La6Al2CO (Fm-3m) by DFT (r2SCAN) (remark: doubtful: the cell and its end members may not have kept one structure) -> ΔH_mix relative to La3AlC (Pm-3m) and La3AlO (Pm-3m) -41.68 meV atom⁻¹